First-principles data

We ran r2SCAN meta-GGA on hexagonal Re (P63/mmc, No. 194) (shear plane (10-10), shear direction [-12-10], remaining stresses zero) (remark: in r2SCAN the structure is unstable, or nearly so, even before it's strained) and found that its d(Re–Re) (most elongated Re–Re bond, shear strain γ = 14%) is 2.994 Å, its d(Re–Re) (most elongated Re–Re bond, shear strain γ = 15.6%) is 3.033 Å, its d(Re–Re) (most elongated Re–Re bond, shear strain γ = 17.5%) is 3.070 Å and its d(Re–Re) (most elongated Re–Re bond, shear strain γ = 21%) is 3.139 Å.